DFT results

amorphous Al2O3 with 7.2 OH per nm², SiHCl3 adsorbed, 1.11 nm² cell, gas at 10 Pa
functional: transition-state theory on rev-vdW-DF2//r2SCAN+rVV10
remark: not checked against measurements; includes a surface proton's move; one patch of a glass that a learned potential made; the slab has a lower form
common logarithm of the fraction of sites occupied by the intact molecule at equilibrium at 250 °C, disregarding reactions: -6.4

a 4-atom Sb cluster on W(110), lowest heaped or upright form
functional: r2SCAN+rVV10
minimum Sb-Sb interatomic distance in the cluster: 2.62 angstrom
distance to the nearest surface W atom: 2.71 angstrom
Bader charge transfer from the cluster to the support (positive when the cluster loses electrons): -0.65 e
net spin magnetisation of the cluster by Hirshfeld partitioning: 0.0 Bohr magnetons
binding energy of the cluster to the surface, relative to the free cluster in the same frozen geometry (positive if bound): 7.96 eV

amorphous 1:3:6 indium-gallium-zinc oxide, Zn atom (bonded to 5 O; 3.65 Å from the defect) at interstitial H (charge -1; as a hydroxyl; nearest metals Ga at 2.3 Å, Zn at 2.4 Å, Zn at 2.7 Å, Zn at 2.8 Å and In at 3.0 Å)
functional: r²SCAN
remark: not checked against measurements; a learned potential made the glass; metals trap two of the electrons, and in HSE06 such forms are almost never as stable as charge +1; without the cell's charged background, about 0.2 eV higher per unit of positive charge; with the core hole its sign may differ
initial-state Zn 1s core-level shift (CLS) from the mean Zn binding energy in the defect-free film: -0.32 eV
change in the atom's initial-state Zn 1s binding energy on introducing the defect: 0.03 eV

cleavage of the Si–Br bond in Si(SiH3)3–Br (a cluster model of halogen-etched silicon) by H3PO4 in aqueous solution, 1 M etchant, 3 more waters treated explicitly, associative channel
functional: LC-ωPBE-D3(BJ)/SMD//B3LYP-D4
remark: this method missed its lab check; the change with temperature is unreliable; rough, as its top isn't a saddle
log10 of the per-bond transition state theory rate in s⁻¹ at 80 °C in 1 M etchant: 3.4
log10 of the per-bond transition state theory rate in s⁻¹ at 160 °C in 1 M etchant: 3.4

H_i defect in amorphous In-Ga oxide, cation ratio In:Ga = 1:5, realization no. 7 of the 180-atom cell
functional: HISS + transition-state theory with r2SCAN prefactors
remark: a learned potential made the glass; the activation energy is too high, to judge by measurements
log10 D_eff [cm²/s] (T = 100 °C, EF = CBM, trapping at q = -1): -21.3
log10 D_eff [cm²/s] (T = 200 °C, EF = CBM, trapping at q = -1): -16.9
log10 D_eff [cm²/s] (T = 300 °C, EF = CBM, trapping at q = -1): -14.1
log10 D_eff [cm²/s] (T = 400 °C, EF = CBM, trapping at q = -1): -12.1

clean Ir(111) surface, N atom (in C6H18N3Sn; bonded to 2 C and Sn) of reacted Sn(NMe2)4 (split into C6H18N3Sn (on Ir) and C2H6N (on Ir)), adsorption density 0.98 nm⁻²
functional: r2SCAN+rVV10
remark: other products may be lower
bonded N–C distance: 1.45 angstrom
bonded N–Sn distance: 2.06 angstrom
perpendicular height above the outermost heavy atom of the adsorbate-free substrate: 4.4 angstrom

zinc-blende GeSi in F-43m, Al_Ge, using elemental reference phases for the atomic chemical potentials
functional: HSE06
remark: not checked against measurements
formation energy with the Fermi level at midgap: 0.49 eV
preferred defect charge q with the electron chemical potential at mid-gap: -1 e
formation energy at the VBM for charge state 0: 0.92 eV
formation energy at the VBM for charge state -1: 1.04 eV

SiF2Br2⁻(g) → SiFBr2(g) + F⁻(g)
functional: ωB97M-V//ωB97X-D3(BJ)
remark: not checked against measurements
dissociation energy D_0: 4.18 eV